{"compound": "bare Cu(111)", "system": "surface Cu atom (bonded to 9 Cu, and to O of the adsorbate; 0.1 Å above the adsorbate-free surface's top heavy atom) beside intact adsorbed benzaldehyde, coverage 1.14 per nm²", "method": "r²SCAN on r²SCAN+rVV10 geometries", "Bader charge on Cu in the ground state [e]": 0.20, "final-state partial charge on Cu from Bader analysis, including the charge of the core hole [e]": 0.69}
{"compound": "MoP", "space_group": "P-6m2", "system": "Cu on P's site", "method": "DFT (r2SCAN)", "partial charge on copper from Bader analysis [e]": -0.35, "Cu site moment, m(Cu) [μB]": 0.0, "V_rel [Å^3]": 0.6, "d_min(Cu-Mo) [Å]": 2.51, "d_min(Cu-P) [Å]": 3.12}
{"compound": "tetragonal WSi2", "space_group": "I4/mmm", "system": "copper interstitial migration", "method": "DFT (r2SCAN)", "copper Bader net charge in the minimum-energy state [e]": -1.93, "Cu magnetic moment in the lowest-energy configuration [μB]": 0.0, "ground-state relaxation volume [Å^3]": 16.5, "minimum Cu-Si distance in the ground state [Å]": 2.09, "minimum Cu-W distance in the ground state [Å]": 2.58}
{"compound": "extra Cu atom in organosilicate glass (SiCOH), CH2 bridge fraction 25%", "system": "q = +1, cell-to-cell mean", "method": "DFT (r2SCAN)", "remark": "the glass is a bond-switching model", "Bader charge of Cu at the transition state of migration [e]": 0.74, "total magnetic moment at the transition state of migration [μB]": 0, "NN distance of Cu (migration transition state, TS) [Å]": 1.99, "transition-state strain energy of the glass matrix for migration [eV]": 0.59}
{"compound": "tetragonal Mo2N", "space_group": "I4_1/amd", "system": "substitutional copper impurity at the molybdenum site (Cu_Mo)", "method": "DFT (r2SCAN)", "partial charge on copper from Bader analysis [e]": 0.21, "Cu site moment, m(Cu) [μB]": 0.0, "V_rel [Å^3]": 0.2, "d_min(Cu-N) [Å]": 2.18, "d_min(Cu-Mo) [Å]": 2.72}
{"compound": "added Cu atom in a-CaMgSi2O6", "system": "q = -1, average of the lowest-energy sites of the cells", "method": "DFT (r2SCAN)", "remark": "a learned potential made the glass", "Bader partial charge of copper [e]": -0.06, "M_tot [μB]": 0}
{"compound": "cubic IrAl", "space_group": "Pm-3m", "system": "Cu_Al at the (110) APB, fault vector 1/2[1-11], slid laterally off the ideal configuration", "method": "DFT (r2SCAN)", "net atomic charge of Cu from Bader analysis, site nearest the fault plane [e]": 0.20, "d_min(Cu–X) at the site nearest the fault plane, X = any neighboring atom [Å]": 2.581, "Bader charge on Cu in the bulk-like region far from the fault [e]": 0.29, "nearest-neighbor distance of Cu far from the fault [Å]": 2.616, "relaxation volume Ω_rel in the bulk-like region distant from the fault [Å^3]": -1.9}
{"compound": "hexagonal Ru", "space_group": "P6_3/mmc", "system": "Cu_Ru at the (10-12) CTB", "method": "DFT (r2SCAN)", "Bader charge of Cu on the tighter site in the fault plane [e]": 0.03, "shortest Cu–neighbor bond length on the tighter site in the fault plane [Å]": 2.523, "Bader charge on Cu in the bulk-like region far from the fault [e]": 0.07, "nearest-neighbor distance of Cu far from the fault [Å]": 2.645, "relaxation volume Ω_rel in the bulk-like region distant from the fault [Å^3]": -1.2}
{"compound": "one copper atom on a suspended hexagonal BN single layer with one boron monovacancy", "system": "adsorbed state, relaxed", "method": "r²SCAN+rVV10", "Bader partial charge of copper [e]": 1.04, "Hirshfeld atomic spin moment, Cu [μB]": 0.83, "M_tot [μB]": 2, "shortest Cu–N interatomic distance [Å]": 1.81}
{"compound": "added Cu atom in a-W36Si14N50", "system": "inserted into the largest voids, then relaxed, average over sites", "method": "DFT (r2SCAN)", "remark": "a learned potential made the glass", "atoms-in-molecules (AIM) charge on Cu at the saddle of the easiest diffusion jump [e]": 0.40, "VB(Cu) at the TS of the lowest-Ea hop [Å^3]": 12.3, "magnetic moment of Cu at the easiest hop's saddle [μB]": 0.0, "closest-atom distance from Cu at the transition state of the lowest-barrier diffusion hop [Å]": 1.99}
{"compound": "added Cu atom in a-Ta4N5", "system": "inserted into the largest voids, then relaxed, average over sites", "method": "DFT (r2SCAN)", "remark": "a learned potential made the glass", "atoms-in-molecules (AIM) charge on Cu at the saddle of the easiest diffusion jump [e]": 0.35, "VB(Cu) at the TS of the lowest-Ea hop [Å^3]": 11.8, "magnetic moment of Cu at the easiest hop's saddle [μB]": 0.0, "closest-atom distance from Cu at the transition state of the lowest-barrier diffusion hop [Å]": 1.93}
{"compound": "hexagonal SiC", "space_group": "P6_3mc", "system": "interstitial copper atom at a (0001) fault with stacking sequence (4,1), 4H polytype, Zhdanov notation read towards the Si face, charge state +1", "method": "r²SCAN (VASP)", "q_Bader(Cu) at the lowest-energy site in or beside the fault [e]": 0.3, "d_min(Cu–C) at the lowest-energy site in or beside the fault [Å]": 1.962, "Bader charge on Cu in the bulk-like region far from the fault [e]": 0.3, "shortest Cu–C bond length far from the fault [Å]": 1.962}